[r2SCAN ΔSCF on r2SCAN+rVV10 geometries] aminated monoclinic HfO2(001), with 3.8 bridging NH2 and 3.8 bridging OH per nm², Hf atom (bonded to 4 Cl, and to O and N of the surface) of intact adsorbed HfCl4, coverage 0.95 per nm² (remark: its lab check passed, but had no case like this; the surface is metastable, as it has a lower form; its calibration, in a metal, may not carry over; less sure for a transition metal in a compound): Hf 4f7/2 binding energy (referenced to the vacuum level of the adsorbate-free surface, calibrated to one measured line) = 21.60 eV